r²SCAN ΔSCF on r²SCAN+rVV10 geometries gives a surface Ta atom (bonded to 5 N, and to C of the adsorbate; 0.3 Å below the adsorbate-free surface's top heavy atom; one of 2 alike) beside intact adsorbed Mo(CO)6 on bare, distorted (100) surface of cubic TaN (areal coverage of 0.65 per square nanometer) (remark: its lab check passed, but had no case like this; the thin slab distorts; the surface is metastable, as it has a lower form; the slab is probably too thin, so it may be 0.4 eV off; its calibration, in a metal, may not carry over) a binding energy of the Ta 4f7/2 photoemission line (zero at the Fermi level, calibrated using one measured line) of 23.49 eV.